DFT results

According to r2SCAN+rVV10 with HSE06 band edges, phosphorus-site tin (Sn_P) in ordered InAs0.25P0.75 (P-43m) (an ordered alloy) (remark: unreliable, as a larger cell changes the relaxation energy greatly; this method missed its lab check on levels) has a reorganisation energy λ for electron capture by a centre of charge 0 of 0.23 eV and an average phonon energy ⟨ħω⟩ for electron trapping at a defect of charge 0 of 20 meV.
At the r2SCAN + a Boltzmann size-effect model level, AuAl (P2_1/m) ((010) top surface, current in that plane and perpendicular to [100], single crystal with fully diffuse surfaces) (remark: not checked against measurements; its bulk resistivity comes from a calculation that missed its lab check) shows a resistivity at 295 K for a film thickness of 5 nm of 15.0 micro-ohm cm, a resistivity at 295 K for a film thickness of 10 nm of 11.6 micro-ohm cm and a resistivity at 295 K for a film thickness of 20 nm of 9.79 micro-ohm cm.
At the transition-state theory on r2SCAN+rVV10 level, a single H adatom on bare rutile TiO2(110) (remark: this method missed its lab check on barriers; may depend on the cell and k-mesh; depends on the slab's thickness; the prefactor is assumed, and may be tenfold off) shows a Γ_hop per path in the second easiest direction at 25 °C of 2e-27 s⁻¹, a Γ_hop per path in the second easiest direction at 100 °C of 2.2e-19 s⁻¹, a Γ_hop per path in the second easiest direction at 250 °C of 3.4e-10 s⁻¹ and a Γ_hop per path in the second easiest direction at 400 °C of 4.5e-05 s⁻¹.
At the optB88-vdW on rev-vdW-DF2 geometries level, an ordered monolayer of the amine C8H19N (R-NH2 → RNH2*, R = octyl) on adsorbate-free Cu(100) surface (remark: this kind of calculation missed its lab check; at one density or more, not every molecule is bonded to the surface) shows a surface density that minimises the energy per adsorbed molecule (3.94, 4.51 and 5.26 compared) of 3.94 molecules/nm².